First-principles data

crystal  space group  case  method  remark  result
LaRuIrP2  P4/nmm  neutral Ru vacancy, 30-atom cell, from the pure elements  HSE06  doubtful: it includes the strain energy of another functional's geometry  formation energy 2.4 eV
(010) O2PdRb2 surface  Cmc2_1  d_slab = 5.6 Å  HSE06  -  calculated smallest direct gap 1.571 eV
As2TaW  Amm2  -  MS-B86bl  doubtful: it includes the strain energy of another functional's geometry  formation energy -0.2 eV/atom
MnSe4Sn  C2/m  2D form, 2-layer-thick film  optB86b-vdW  -  magnetic moment 0.5 μB/atom
Cr3Ge2V3  R32  -  r2SCAN  -  volume 12 Å³/atom
Cd4Se5Zn  I-4  -  HSE06  -  volume 28 Å³/atom
Hf2NiSi2  P4/mbm  -  HISS  -  density of states within about 0.4 eV of the Fermi level 0.252 states/eV per atom
Au2Cl5K8Te  Cmmm  dopants far apart  PBEsol  -  net spin moment of the cell 2 μB; largest spin moment on one atom 0.636 μB
O6RuScSr2  C2/m  neutral native O interstitial (O(i)), 30-site supercell  r²SCAN+D3(BJ)  not the ground state  net spin moment of the cell 9 μB; largest spin moment on one atom 1.724 μB
BaSbGaS4  P21/m  Zn substituting for Ga, 1 in 4  PBEsol  -  substitution energy 1.3 eV
Ir3MoZr4  I4/mmm  Ru at the Ir position (RuIr) (site 2 of 2), site fraction 1/12  r2SCAN  -  substitution energy 0.4 eV
Hf2OZr2  P4/mmm  neutral vacant Hf site (VHf) (14-fold site), 40-atom cell, μi = μi(pure element)  r2SCAN  doubtful  formation energy 2.6 eV